First-principles data

rev-vdW-DF2 gives atomic N adsorbed on Ru(0001) precovered with 3.9 CN per nm² (1.02 nm² cell) a shortest N–Ru bond length between adsorbate and surface of 1.88 angstrom.